Calculated properties

Task: estimate the DFT (r2SCAN) result for AuCrPd4 (Pmmm, orthorhombic).
Answer: volume 15 Å³/atom

Q: What does PET-OMAD-S (machine-learned potential) give for ordered In0.25Ga0.75P0.5As0.5 (Cm, monoclinic)?
A: The volume is 23 Å³/atom.

Q: What does PET-OMat-S (machine-learned potential) give for CuHfMn3Zn (R3m, rhombohedral)?
A: The volume is 13 Å³/atom.

Task: estimate the vdW-DF3-opt2 result for GeSi2 (P-3m1, trigonal) (external pressure of 1.5 GPa).
Answer: volume 21 Å³/atom

Task: estimate the DFT-PBEsol result for ordered AlP0.25As0.5Sb0.25 (I-42m, tetragonal).
Answer: volume 24 Å³/atom

Q: What does rVV10 give for Mo4S3Se7Sn (P3m1, trigonal)?
A: The volume is 21 Å³/atom.

Q: What does HISS give for ordered La3As1.5P0.5 (Cm, monoclinic) (+1.5% axial strain in the [100] direction)?
A: The volume is 34 Å³/atom.

Task: estimate the r2SCAN+rVV10 result for Hf2PtSe8Sn (P2/m, monoclinic).
Answer: volume 25 Å³/atom

Q: What does DFT (LDA) give for AlMo3Nb2 (Cmmm, orthorhombic)?
A: The volume is 16 Å³/atom.

Task: estimate the DFT (LDA) result for NbRu3 (P6_3/mmc, hexagonal).
Answer: volume 14 Å³/atom

Q: What does hybrid DFT (HSE06) give for ordered In0.5Al0.5BN2 (I-4, tetragonal)?
A: The volume is 9 Å³/atom.

Task: estimate the LAK result for ordered LiNaSe0.5Te0.5 (P4mm, tetragonal).
Answer: volume 25 Å³/atom